Computed values

We ran r2SCAN on an O atom (bonded to 1 In, 1 Ga and 1 Zn; 3.08 Å from the defect) at an O vacancy (charge +2; the missing O was bonded to 2 In and 1 Ga; nearest metals In at 2.2 Å, Ga at 2.8 Å, In at 3.0 Å, Zn at 3.2 Å and Ga at 3.3 Å) in amorphous multicomponent oxide with In, Ga and Zn cations in a mole ratio of 1:3:2 (remark: not checked against measurements; a learned potential made the glass; without the cell's charged background, about 0.2 eV higher per unit of positive charge; with the core hole its sign may differ) and found that its O 1s binding energy shift in the initial-state approximation, relative to the O mean in the pristine film is -0.33 eV and its initial-state contribution to the O 1s binding energy shift, referenced to the same atom with no defect present is 0.13 eV.

We ran r2SCAN on an O atom (bonded to 1 Ga and 2 Zn; 2.69 Å from the defect) at an O vacancy holding two H (charge 0; as two H on metals; the missing O was bonded to 2 Ga and 1 Zn; nearest metals Ga at 1.7 Å, Ga at 2.0 Å, Zn at 2.4 Å, Zn at 3.0 Å and Zn at 3.3 Å) in amorphous Ga-Zn oxide (Ga:Zn = 1:1) (remark: not checked against measurements; a learned potential made the glass; with the core hole its sign may differ) and found that its O 1s binding energy shift in the initial-state approximation, relative to the O mean in the pristine film is -0.38 eV and its initial-state contribution to the O 1s binding energy shift, referenced to the same atom with no defect present is 0.18 eV.

We ran r2SCAN on an O atom (bonded to 2 In and 1 Zn; 2.14 Å from the defect) at an O vacancy (charge +2; the missing O was bonded to 1 In and 3 Zn; nearest metals Zn at 2.3 Å, Zn at 2.3 Å, Zn at 2.5 Å, In at 2.5 Å and Zn at 3.1 Å) in amorphous In-Zn-O with In:Zn = 1:3 (remark: not checked against measurements; a learned potential made the glass; includes a lasting rearrangement of the glass; without the cell's charged background, about 0.2 eV higher per unit of positive charge; with the core hole its sign may differ) and found that its O 1s binding energy shift in the initial-state approximation, relative to the O mean in the pristine film is -0.40 eV and its initial-state contribution to the O 1s binding energy shift, referenced to the same atom with no defect present is 0.06 eV.

When an O atom (neighbours Zn at 1.96 Å (which has 5 O), Zn at 2.00 Å (4 O), In at 2.10 Å (5 O), In at 2.35 Å (6 O)) in amorphous In-Zn-O with In:Zn = 1:5 (pristine structure from quench run 6) is calculated with r2SCAN (remark: not checked against measurements; a learned potential made the glass), the O 1s binding energy shift in the initial-state approximation, relative to the O mean in the pristine film is -0.21 eV.

We ran r2SCAN on an O atom (bonded to 3 Ga; 2.77 Å from the defect) at an O vacancy holding one H (charge -1; as H on metal; the missing O was bonded to 1 In and 2 Ga; nearest metals Ga at 1.7 Å, In at 1.9 Å, Ga at 2.1 Å, Ga at 3.1 Å and Ga at 3.6 Å) in amorphous In-Ga oxide (In:Ga = 1:5) (remark: not checked against measurements; a learned potential made the glass; metals trap two of the electrons, and in HSE06 such forms are almost never as stable as charge +1; without the cell's charged background, about 0.2 eV higher per unit of positive charge; with the core hole its sign may differ) and found that its O 1s binding energy shift in the initial-state approximation, relative to the O mean in the pristine film is 0.13 eV and its initial-state contribution to the O 1s binding energy shift, referenced to the same atom with no defect present is -0.33 eV.

When an O atom (bonded to 2 Ga and 1 Zn; 3.21 Å from the defect) (the lower in shift of 2 such) at an O vacancy holding one H (charge -1; as H on metal; the missing O was bonded to 3 Ga; nearest metals Ga at 1.6 Å, Ga at 1.7 Å, Ga at 2.1 Å, Ga at 3.2 Å and Ga at 3.6 Å) in amorphous Ga-Zn-O with Ga:Zn = 5:1 is calculated with r2SCAN (remark: not checked against measurements; a learned potential made the glass; metals trap two of the electrons; without the cell's charged background, about 0.2 eV higher per unit of positive charge; with the core hole its sign may differ), the O 1s binding energy shift in the initial-state approximation, relative to the O mean in the pristine film is -0.63 eV and the initial-state contribution to the O 1s binding energy shift, referenced to the same atom with no defect present is 0.04 eV.

When an O atom (bonded to 2 In and 2 Ga; 3.51 Å from the defect) at interstitial H (charge +1; as a hydroxyl; nearest metals Ga at 2.5 Å, Ga at 2.6 Å, Ga at 2.6 Å, Zn at 2.7 Å and In at 2.8 Å) in amorphous In-Ga-Zn oxide (In:Ga:Zn = 2:3:1) is calculated with r2SCAN (remark: not checked against measurements; a learned potential made the glass; without the cell's charged background, about 0.2 eV higher per unit of positive charge; with the core hole its sign may differ), the O 1s binding energy shift in the initial-state approximation, relative to the O mean in the pristine film is 0.06 eV and the initial-state contribution to the O 1s binding energy shift, referenced to the same atom with no defect present is 0.12 eV.

When an O atom (bonded to 1 Ga and 3 Zn; 3.80 Å from the defect) at interstitial H (charge -1; as a hydroxyl; nearest metals Zn at 2.5 Å, Zn at 2.5 Å, Zn at 2.8 Å, Zn at 2.9 Å and Ga at 3.0 Å) in amorphous Ga-Zn-O with Ga:Zn = 1:5 is calculated with r2SCAN (remark: not checked against measurements; a learned potential made the glass; metals trap two of the electrons, and in HSE06 such forms are almost never as stable as charge +1; includes a lasting rearrangement of the glass; without the cell's charged background, about 0.2 eV higher per unit of positive charge; with the core hole its sign may differ), the O 1s binding energy shift in the initial-state approximation, relative to the O mean in the pristine film is 0.75 eV and the initial-state contribution to the O 1s binding energy shift, referenced to the same atom with no defect present is 0.34 eV.